DFT results

## Nb4SnC2P in P-6m2, #187, In-on-Sn substitution (In_Sn), on 1 of 4 sublattice sites
r2SCAN meta-GGA results
a: 3.270 Å
c-axis lattice parameter: 12.77 Å
average nearest-neighbor distance at the 12-coordinate dopant site: 3.144 Å
per-atom volume change ΔV/V0: -0.102 %

## Y3Sc4N7 in I4mm, #107, O-on-N substitution (O_N) (site 7 of 7), O doping level: 14.3%
r2SCAN meta-GGA results
a: 3.303 Å
c-axis lattice parameter: 32.83 Å
average nearest-neighbor distance at the 6-coordinate dopant site: 2.382 Å
per-atom volume change ΔV/V0: -0.832 %

## CsCl-type PdAl, Au-on-Pd substitution (Au_Pd), on 1 of 16 sublattice sites
r2SCAN meta-GGA results
a: 3.059 Å
average nearest-neighbor distance at the 8-coordinate dopant site: 2.688 Å
per-atom volume change ΔV/V0: 0.713 %

## SiSe2 in P2_1/c, #14, Pb-on-Si substitution (Pb_Si) (site 2 of 2), on 1 of 8 sublattice sites
r²SCAN+rVV10 results
a: 6.283 Å
lattice parameter b: 17.26 Å
c-axis lattice parameter: 6.267 Å
average nearest-neighbor distance at the 4-coordinate dopant site: 2.647 Å
per-atom volume change ΔV/V0: 3.162 %

## MgPt2Al in I4/mmm, #139
r2SCAN meta-GGA results
a: 4.096 Å
c-axis lattice parameter: 7.040 Å

## Zr2Si in I4/mcm, Re substituting for Si, 25% Re
r2SCAN meta-GGA results
a: 6.637 Å
c-axis lattice parameter: 5.348 Å
average nearest-neighbor distance at the 10-coordinate dopant site: 2.802 Å
per-atom volume change ΔV/V0: 1.185 %

## Ti3TaAl8 in Amm2, #38, Ag-on-Ti substitution (Ag_Ti) (site 1 of 3), on 1 of 9 sublattice sites
r2SCAN meta-GGA results
a: 8.021 Å
lattice parameter b: 3.917 Å
c-axis lattice parameter: 12.08 Å
average nearest-neighbor distance at the 12-coordinate dopant site: 2.833 Å
per-atom volume change ΔV/V0: 0.476 %

## MgCd3Zn2O6 in R3, #146, Al-on-Mg substitution (Al_Mg), on 1 of 4 sublattice sites
r2SCAN meta-GGA results
a: 5.832 Å
c-axis lattice parameter: 16.96 Å
average nearest-neighbor distance at the 4-coordinate dopant site: 1.808 Å
per-atom volume change ΔV/V0: -0.454 %